First-principles data

According to PBE0-D3(BJ)/SMD//B3LYP-D4, the aqueous cleavage of the Si-C bond of Si(OH)3-CH2SiH3 (a cluster model of SiC or SiCO) by water (helped by ethylenediamine) (3 further explicit waters, etchant at 1 mol/L, associative path) (remark: this method missed its lab check) has a Gibbs free energy barrier at 25 °C (largest rise from the reactants or any preceding minimum) of 116.3 kJ/mol and a base-10 logarithm of the per-bond Eyring rate in s⁻¹ at 25 °C and an etchant concentration of 1 mol L⁻¹ of -7.6.
According to LAK ΔSCF on r²SCAN geometries, an O atom (bonded to 1 Ti at 1.78 Å and 1 Hf at 1.96 Å with an angle of 127°; 1.6 Å into the monoclinic HfO2(010) from the electrode's outer plane) in a stack of m-HfO$_2$(010) with TiN(001) top and bottom electrodes and 7.5 additional O atoms per nm² (remark: atoms' shifts narrowly missed their lab check; one small model of the interface; the shift's zero is unsure by a few tenths of an eV) has an E$_B$ − ⟨E$_B$⟩ for O 1s (average taken in monoclinic HfO$_2$(010), 3–5.5 Å from the metal) of -1.23 eV.
At the RPBE-D3//r²SCAN+rVV10 level, 2,2,6,6-tetramethyl-3,5-heptanedione (enol) adsorbed on amorphous HfO2 with 6.7 OH per nm² (coverage 0.42 per nm², intact) (remark: not checked against measurements; one small patch, and a learned potential made the glass) shows an E$_{ad}$ (negative values indicate attraction to the surface) of -1.25 eV.
At the scalar-relativistic ωB97M-V level, an isolated pair of neutral P and Mo atoms (lowest electronic state found, head-on collision, by centre-of-mass energy) (remark: not checked against measurements) shows a closest-approach distance at 1 eV of 1.676 Å, a closest-approach distance at 3 eV of 1.613 Å, a closest-approach distance at 10 eV of 1.470 Å, a closest-approach distance at 30 eV of 1.273 Å, a closest-approach distance at 100 eV of 1.015 Å and a closest-approach distance at 300 eV of 0.773 Å.
At the r²SCAN + spin-orbit coupling level, monoclinic RhZn$_{13}$ (C2/m) (r2SCAN structure, axes c < b < a) shows a resistivity times electron mean free path (same λ for all states, from the directional mean of the conductivity) of 15.6 ×10⁻¹⁶ Ω m².
At the ωB97M-V//r²SCAN+rVV10 level, the reaction C2H3O2* + H* → AcOH at a full inhibitor layer of acetic acid (bound by AcOH + OH* → C2H3O2* + H2O; 3.4 per nm²) on amorphous WO$_3$ with 4.1 × 10¹⁴ OH/cm² (model of W native oxide) (1.46 nm² cell) (remark: r2SCAN+rVV10 missed its lab check on layers' densities and losses; one patch of a glass that a learned potential made) shows a ΔE$_r$ (products adsorbed on the surface) of 0.59 eV, a reaction energy ΔE, products fully separated of 1.52 eV and a desorption energy of the gaseous by-product of 0.93 eV.
At the ωB97X-D3(BJ) level, the homogeneous gas reaction MoO$_2$I$_2$ + NH$_3$ → Mo(NH$_2$O)(OH)I$_2$ (addition route) shows an entropy of reaction at 298 K and 1 bar of -130.6 J/(mol K) and a zero-point vibrational energy contribution to the heat of reaction of 12.0 kJ/mol.
At the rev-vdW-DF2 level, Rh(acac)3 adsorbed on Si-terminated MnP-type RhSi(011) (axes b < a < c) (acac: acetylacetonate) shows a change in zero-point energy upon adsorption of -0.04 eV, a q$_{Bader}$(ads) of -0.93 e, a work function change upon adsorption at one adsorbate per 1.58 nm² of -1.61 eV and a highest harmonic vibrational frequency of the adsorbate of 3115 1/cm.
According to rev-vdW-DF2, SiHF$_2$ adsorbed on the Rh (111) facet has a q$_{Bader}$(ads) of 0.25 e, a work function change upon adsorption at one adsorbate per 1.01 nm² of 0.35 eV and a highest harmonic vibrational frequency of the adsorbate of 2127 1/cm.
At the r²SCAN+rVV10 level, Ni(111) + 14.4 S/nm² (adsorbed on the bare surface) (0.62 nm² cell) (remark: a rebuilt layer, which a real surface needn't reach) shows a mean Bader charge before the modification, lifted surface Ni bonded to 3 S of the added atoms of -0.04 e, an average Bader atomic charge after the modification, for lifted surface Ni bonded to 3 of the added S of 0.43 e, a pre-modification mean bond distance of intact back bonds to Ni for lifted surface Ni coordinated by 3 added S of 2.450 Å and a post-modification mean bond distance of intact back bonds to Ni for lifted surface Ni coordinated by 3 added S of 2.610 Å.
At the ωB97M-V without VV10//ωB97X-D3(BJ) level, gaseous ReOF (name: fluorooxorhenium) (remark: not checked against measurements) shows an isotropic static electronic polarizability of 6.99 Å^3.
According to RPBE ΔSCF on r²SCAN+rVV10 geometries, a Cd atom (bonded to 2 C) of gaseous dimethylcadmium (CdMe2) (isolated molecule) (remark: its lab check passed, but lacked some of these elements; its calibration, in a metal, may not carry over) has an E$_B$(Cd 3d5/2) (E$_{vac}$ = 0, calibrated to one experimental line) of 411.66 eV.
At the r2SCAN level, Ta on Ge's site in diamond-cubic Ge (Fd-3m) (in its lowest form at each charge) shows a defect relaxation volume in charge state -1 at E$_F$ = E$_{VBM}$ of 9.7 Å^3, a defect relaxation volume in charge state -1 at E$_F$ = E$_{CBM}$ of 2.3 Å^3, a formation energy shift per percent of tensile biaxial (001) strain, q = -1, at E$_F$ = E$_V$ of -57 meV/% and a dE_f/dε (uniaxial stress ∥ [110], tensile ε > 0, q = -1, E$_F$ = E$_{VBM}$) of -28 meV/%.
At the HSE06 level, the H interstitial ($\mathrm{H_{i}}$) in cubic indium phosphide (F$\bar{4}$3m) (charge -1) (remark: rough, as it relaxed to another structure than r2SCAN's; that move may be an artifact of one k-point) shows a H–P distance (5th to 6th nearest P atoms) of 3.08 Å.
At the rev-vdW-DF2 level, the reaction of 2 Ni(CO)$_4$(g) with 3 SiH$_2$I$_2$(g) to give Ni$_2$Si(s), 2 SiHI$_3$(g), 8 CO(g) and 2 H$_2$(g) (remark: this method missed its lab check, putting depositions too far uphill) shows a ΔE$_{elec}$ of reaction of 3.84 eV, a free energy of reaction, ΔG$_r$, at 200 °C and a partial pressure of 1 bar for each gas of -0.88 eV, a free energy of reaction, ΔG$_r$, at 300 °C and a partial pressure of 1 bar for each gas of -1.78 eV and a free energy of reaction, ΔG$_r$, at 400 °C and a partial pressure of 1 bar for each gas of -2.66 eV.
At the r²SCAN+rVV10 level, tricarbonyl(trimethylenemethane)ruthenium adsorbed on a full inhibitor layer of (tert-butyl)(dimethylamino)dimethylsilane (bound by SiMe2(tBu)(NMe2) + H* → SiC6H15* + C2H7N; 2.1 per nm²), less one molecule per cell, on amorphous SiO$_2$ with 4.1 OH/nm² (1.45 nm² cell) (remark: one patch of a glass that a learned potential made; the slab has a lower form) shows a closest H···Si contact, H of the molecule to Si of the surface of 2.91 Å, a z(Ru, precursor) − z(top heavy atom, undisturbed layer) of -0.6 Å and a net molecular charge in the adsorbed state (Bader partitioning) of -0.01 e.
At the r2SCAN level, an In atom (bonded to 5 O; 3.51 Å from the defect) at an O vacancy holding one H (charge -1; as H on metal; the missing O was bonded to 1 In and 3 Ga; nearest metals Ga at 1.5 Å, Ga at 2.1 Å, Ga at 2.1 Å, In at 2.3 Å and In at 3.5 Å) in a-In-Ga-O (cation ratio In:Ga = 1:5) (remark: such values missed their lab check, which had only other elements; a learned potential made the glass; metals trap two of the electrons, and in HSE06 such forms are almost never as stable as charge +1) shows a ¹¹⁵In nuclear quadrupole coupling constant (C_Q) of -150 MHz and an electric field gradient asymmetry parameter of 0.71.
According to r2SCAN, substitutional As on the Ga site (AsGa) in zinc-blende gallium phosphide (F$\bar{4}$3m) (charge 0, atom: Ga with 4 P at 2.36 Å, 3.9 Å from the defect) has a ground-state q$_{Bader}$(Ga) of 0.80 e and a defect-induced change in the Bader charge on gallium of 0.00 e.
According to LAK on r²SCAN geometries, an O atom (bonded to 2 Ga and 1 Zn; 2.97 Å from the defect) at an O vacancy holding one H (charge +1; as H on metal; the missing O was bonded to 1 In, 1 Ga and 1 Zn; nearest metals Ga at 1.6 Å, In at 2.1 Å, Zn at 2.4 Å, Zn at 3.2 Å and Zn at 3.3 Å) in amorphous In-Ga-Zn-O (In:Ga:Zn = 1:1:2) (remark: such values missed their lab check; a learned potential made the glass) has a C_Q(¹⁷O) of 3.96 MHz.
At the DD-RSH-CAM level, interstitial W in zinc-blende AlP (F-43m) (remark: a lower state may be missing; this method missed its lab check) shows a lower end of the stable charge-state range of 0.00 e.
According to PBEsol on HSE06 geometries, substitutional Mg on the Sn site (MgSn) in tetragonal rutile tin dioxide (charge -1, spin 1/2, about Cs symmetry, nucleus: Sn with 6 O at 2.06 to 2.07 Å, 4.82 Å from the atom with the most spin, mean of 2 alike) (remark: the isotropic part lacks core polarization) has an a$_{iso}$(¹¹⁹Sn) of 22.6 MHz and a ¹¹⁹Sn dipolar hyperfine coupling T (A∥ = a$_{iso}$ + 2T) of -0.14 MHz.
At the CCSD(T)//ωB97X-D3(BJ) level, the gas-phase dissociative ionization e⁻ + AlMe2(iBu) → AlMe(iBu)⁺ + CH3 + 2 e⁻ (remark: not checked against measurements) shows a thermochemical threshold at 0 K of 9.38 eV.
At the r²SCAN ΔSCF level, a metal with a share of the trapped electrons at an O vacancy holding one H (charge -1; with two electrons trapped on metals) in a-In-Ga-O (cation ratio In:Ga = 1:1) (remark: not checked against measurements; a learned potential made the glass; some sites may ionize in a larger cell; most sites are probably less stable than at charge +1) shows a dispersion (1 s.d.) of gallium 2p core-level shifts among the 4 such sites occupied by gallium of 0.06 eV and a dispersion (1 s.d.) of indium 3d core-level shifts among the 13 such sites occupied by indium of 0.32 eV.
According to r²SCAN with semicore states, an In atom (bonded to 6 O at 2.04 to 2.64 Å) in amorphous InGaZnO$_4$ (a-InGaZnO$_4$) (defect-free, quenched sample 6) (remark: such values missed their lab check, which had only other elements; a learned potential made the glass) has a ¹¹⁵In nuclear quadrupole coupling constant (C_Q) of 156 MHz.